First-principles data

Compound, Case, Functional, Remark, Core-level Hf 4f7/2 binding-energy shift (relative to the substrate's own line) [eV]
amorphous HfO2 with 6.7 F per nm², "surface Hf atom (bonded to 5 O, F and H; 3.4 Å below the adsorbate-free surface's top heavy atom) beside intact adsorbed SiHMe3, coverage 0.84 per nm²", HSE06 ΔSCF on r²SCAN+rVV10 geometries, "its lab check passed, but had no case like this; one small patch, and a learned potential made the glass; the surface is metastable, as it has a lower form; less sure for a transition metal in a compound", 0.64